Calculated properties

Task: estimate the DFT (LDA) result for TiO2 anatase ((100) film at -0.5% biaxial strain, space group Imma, the ideal anatase cell's axes, single domain at 0 K and fixed strain) (remark: the same calculation in r2SCAN+rVV10 missed its lab check).
Answer: average static dielectric constant 44.1, static εr perpendicular to the film surface 56.5, static dielectric constant along a 56.5, static relative permittivity along the b axis 49.0 and zero-frequency relative permittivity for E ∥ c 26.9

Q: What does DFT (r2SCAN) give for the tetragonal (P42/nmc) phase of HfO2 doped with Sc on 12.5% of cation sites, with 3.12% of the O sites vacant for charge compensation (clamped to the polar phase's (111) plane at -2% biaxial strain, in its own lowest orientation, one quasi-random Hf28Sc4O62 cell) (remark: the same calculation in r2SCAN+rVV10 missed its lab check; the tetragonal cell is distorted, and is tetragonal only on average)?
A: The average low-frequency dielectric constant at constant strain is 26.7, the zero-frequency out-of-plane permittivity, strain-clamped, with the fourfold axis roughly 55° from the film normal is 28.4, the smallest eigenvalue of the static εr tensor at zero strain change is 19.7, the intermediate principal static dielectric constant at constant strain is 29.3 and the highest principal component of the static clamped-strain permittivity is 31.1.

Q: What does DFT (r2SCAN) give for Hf0.5Zr0.5O2 with the monoclinic P21/c structure, La acceptors on 6.25% of the cation sublattice, O-site vacancies (1.56%) providing charge compensation (clamped to the polar phase's (001) plane at -2% biaxial strain, in its own lowest orientation, one quasi-random Hf15Zr15La2O63 cell) (remark: not checked against measurements)?
A: The average low-frequency dielectric constant at constant strain is 18.8, the clamped out-of-plane static dielectric constant with the long axis normal to the film and the 2-fold axis in-plane is 16.5, the orientationally averaged ε∞ is 4.72, the smallest eigenvalue of the static εr tensor at zero strain change is 16.1, the intermediate principal static dielectric constant at constant strain is 19.8 and the highest principal component of the static clamped-strain permittivity is 20.5.

Task: estimate the DFT-PBEsol result for a superlattice of alternating (001) layers of rock-salt MgO and CaO (1 and 1 cation planes in turn, stress-free, space group P4/mmm, pseudocubic axes a ≤ b, single domain at 0 K and fixed strain) (remark: not checked against measurements; r2SCAN+rVV10 misses the rise in permittivity seen in real (Be,Mg)O films).
Answer: average static dielectric constant 37.5, static εr normal to the layers 44.0, static dielectric constant along a 34.2, static relative permittivity along the b axis 34.2 and zero-frequency relative permittivity for E ∥ c 44.0

Q: What does DFT-PBEsol give for the polar Pca2₁ phase of ZrO2 with 6.25 cat.% Lu and compensating vacancies on 1.56% of O sites ((001) film at +2% biaxial strain, one quasi-random Zr30Lu2O63 cell) (remark: not checked against measurements)?
A: The average low-frequency dielectric constant at constant strain is 28.6, the film k value (static, out-of-plane, fixed strain) is 29.7, the orientationally averaged ε∞ is 5.42, the κ along the long axis a (static, fixed strain) is 23.7, the εb at fixed strain (static) is 32.4 and the κ along the polar axis c (static, fixed strain) is 29.7.

Task: estimate the DFT (r2SCAN) result for HfO2 with the tetragonal P42/nmc structure (clamped to the polar phase's (111) plane at -1% biaxial strain, in its own lowest orientation) (remark: the same calculation in r2SCAN+rVV10 missed its lab check; functionals disagree widely; the atoms moved further after the cell was relaxed, which leaves some stress).
Answer: average low-frequency dielectric constant at constant strain 48.8, zero-frequency out-of-plane permittivity, strain-clamped, with the fourfold axis roughly 55° from the film normal 63.1, smallest eigenvalue of the static εr tensor at zero strain change 16.9, intermediate principal static dielectric constant at constant strain 44.4 and highest principal component of the static clamped-strain permittivity 85.0

Q: What does DFT-PBEsol give for polar orthorhombic (Pca21) ZrO2 with Al on 12.5% of the cation sites and Nb on 12.5% of the cation sites (stress-free, one quasi-random Zr24Al4Nb4O64 cell)?
A: The average low-frequency dielectric constant at constant strain is 28.3, the κ along the long axis a (static, fixed strain) is 21.3, the εb at fixed strain (static) is 31.0 and the κ along the polar axis c (static, fixed strain) is 32.7.

Task: estimate the DFT (LDA) result for the polar Pca2₁ phase of HfO2 with 12.5 cat.% Al and compensating vacancies on 3.12% of O sites ((001) film at -2% biaxial strain, one quasi-random Hf28Al4O62 cell) (remark: not checked against measurements; a more distorted form of the stress-free polar phase is lower).
Answer: average low-frequency dielectric constant at constant strain 22.0, film k value (static, out-of-plane, fixed strain) 25.8, orientationally averaged ε∞ 4.96, κ along the long axis a (static, fixed strain) 18.0, εb at fixed strain (static) 22.3 and κ along the polar axis c (static, fixed strain) 25.8

Q: What does DFT (r2SCAN) give for tetragonal (P42/nmc) Hf0.5Zr0.5O2 with Y on 6.25% of the cation sites, compensating vacancies on 1.56% of the O sites and uncompensated vacancies on 1.56% of the O sites (stress-free, one quasi-random Hf15Zr15Y2O62 cell) (remark: the same calculation in r2SCAN+rVV10 missed its lab check; the tetragonal cell is distorted, and is tetragonal only on average; functionals disagree widely)?
A: The average low-frequency dielectric constant at constant strain is 31.2, the smallest eigenvalue of the static εr tensor at zero strain change is 23.1, the intermediate principal static dielectric constant at constant strain is 33.2 and the highest principal component of the static clamped-strain permittivity is 37.3.

Task: estimate the DFT (r2SCAN) result for t-phase HfO2 (space group P42/nmc) with 6.25 cation% Ti (clamped to the polar phase's (001) plane at 0% biaxial strain, in its own lowest orientation, one quasi-random Hf30Ti2O64 cell) (remark: the same calculation in r2SCAN+rVV10 missed its lab check; the tetragonal cell is distorted, and is tetragonal only on average).
Answer: average low-frequency dielectric constant at constant strain 35.0, static permittivity normal to the film at fixed strain, with its fourfold axis in the film's plane 43.5, smallest eigenvalue of the static εr tensor at zero strain change 18.7, intermediate principal static dielectric constant at constant strain 35.8 and highest principal component of the static clamped-strain permittivity 50.6

Q: What does DFT (r2SCAN) give for monoclinic Hf0.5Zr0.5O2 of space group P21/c doped with Y (6.25% of cation sites) and Ce (3.12% of cation sites), compensated by vacancies on 1.56% of O sites (stress-free, one quasi-random Zr15Hf14Y2CeO63 cell)?
A: The average low-frequency dielectric constant at constant strain is 19.1, the smallest eigenvalue of the static εr tensor at zero strain change is 16.4, the intermediate principal static dielectric constant at constant strain is 19.5 and the highest principal component of the static clamped-strain permittivity is 21.3.

Q: What does r²SCAN+rVV10 give for the tetragonal (P42/nmc) phase of ZrO2 doped with Sr on 6.25% of cation sites, with 3.12% of the O sites vacant for charge compensation (stress-free, one quasi-random Zr30Sr2O62 cell) (remark: this method missed its lab check; functionals disagree widely)?
A: The average low-frequency dielectric constant at constant strain is 49.8, the smallest eigenvalue of the static εr tensor at zero strain change is 23.7, the intermediate principal static dielectric constant at constant strain is 48.2 and the highest principal component of the static clamped-strain permittivity is 77.4.